DFT results

- orthorhombic Ni3Au2Cd3 in Pmmm, No. 47, +1.6% biaxial strain in the (001) plane, other dimensions held: PBE (remark: without LO-TO splitting) top zone-centre optical mode 175 cm-1
- rhombohedral SnSTe in R3m, No. 160, at 2 GPa: rSCAN density of states within about 0.2 eV of the Fermi energy 0.547 states/eV per atom, mean magnitude of the group velocity on the Fermi surface 6.758 10⁵ m/s
- In2GaAlO6 in Cm, +2% biaxial strain in the (001) plane, other dimensions held: LDA electron band mass 0.19 m_0
- MnRuPtPd in Pmmm: MACE-MPA-0 (machine-learned potential) (remark: not the ground state) volume 14.7 A^3/atom
- rhombohedral CuIn in R-3m, No. 166: r²SCAN volume 17.8 A^3/atom
- trigonal ordered Ga0.5In0.5BN2 in P3m1, No. 156: rev-vdW-DF2 ρ 5.333 g cm⁻³, average nearest-neighbour interatomic distance 1.784 Å, lattice parameter along the a axis 2.755 Å, unit cell dimension c 12.42 Å, average In-site bond length (4 nearest neighbors) 2.499 Å
- t-HfO2, -2% biaxial strain in the (001) plane: PBEsol (remark: doubtful) low-frequency dielectric constant 37.4; vs experiment: unstrained HfO2 (phase not stated): static permittivity 25 (298 K)
- CdMnSe2 in C2/m, +1% biaxial strain in the (010) plane, other dimensions held: PBE largest on-site spin moment 4.600 Bohr magnetons
- CaTiO3 in Pm-3m, on the lattice of SrTiO3: PET-MAD-S 1.6 (machine-learned potential) polycrystalline longitudinal sound velocity 8.759 km/s, aggregate shear-wave velocity V_S 5.162 km/s, Debye temperature from elastic constants 745.6 K; vs experiment: CaTiO3 (perovskite, Pnma): longitudinal speed of sound 8.84 km/s (isotropic aggregate), transverse speed of sound 5.07 km/s (isotropic aggregate value); unstrained CaTiO3 (Pnma): Debye temperature 750 K
- ordered MnSe0.5Te0.5, isolated sheet: PBEsol lattice parameter along the a axis 3.593 Å, average nearest-neighbour interatomic distance 2.399 Å, height difference Δz between the highest and lowest atoms 3.300 Å
- SrTaP2Cl in Ima2, +1.2% biaxial strain in the (001) plane: PBEsol volume 22.9 A^3/atom
- monoclinic ordered W0.25Mo0.75SSe in Pm, No. 6, -3% biaxial strain in the (001) plane: PBE+D3(BJ) (remark: doubtful) electron band mass 0.60 m_0
- trigonal LiAlS2 in P3m1, No. 156: PET-OMat-S (machine-learned potential) incompressibility 41 GPa
- trigonal ordered Ta0.5Nb0.5S2 in P-3m1, No. 164: r²SCAN+D3(BJ) ρ 5.697 g cm⁻³, average nearest-neighbour interatomic distance 2.468 Å, lattice parameter along the a axis 3.326 Å, unit cell dimension c 24.47 Å, average Nb-site bond length (6 nearest neighbors) 2.469 Å
- Cd6ZnS7 in I-4m2, -3% biaxial strain in the (110) plane, other dimensions held: LDA average nearest-neighbour interatomic distance 2.411 Å, minimum first-shell coordination distance d_min of Cd 2.445 Å, longest Cd bond length in the first coordination shell 2.448 Å
- hexagonal GaN in P6_3/mmc, No. 194: LAK (remark: doubtful: it includes the strain energy of another functional's geometry) enthalpy of formation -0.32 eV/atom; vs experiment: GaN (P63mc): formation enthalpy -37.7 kcal/mol (N2 equilibrium pressure)
- TiSi2 in Fm-3m: PBE (remark: without LO-TO splitting) top zone-centre optical mode 293 cm-1
- As2Se3, isolated sheet: PBE valence band maximum below the vacuum level 5.19 eV
- hexagonal TaMoS4 in P-6m2, No. 187: r²SCAN+D3(BJ)-ATM lowest ω_opt(Γ) (< 0 if imaginary) 23.89 cm-1
- tetragonal PtNiCu6 in P4/mmm, No. 123, +3% biaxial strain in the (001) plane: EAM (force field) volume 11.9 A^3/atom
- orthorhombic W2Ag in Fmmm, No. 69: EAM (force field) volume 16.8 A^3/atom
- cubic perovskite BaTiO3: TPSS computed band gap E_g 1.79 eV; vs experiment: band gap 3.41 eV (thermal gap from high-temperature equilibrium conductivity (above 600 C), conductivity minimum vs PO2)
- monoclinic VPt2Se4Te2 in C2/m, No. 12: LDA magnetic moment 0.17 μ_B/atom
- ScB5N6 in P-62m: PBE+D3(BJ) computed band gap E_g 2.39 eV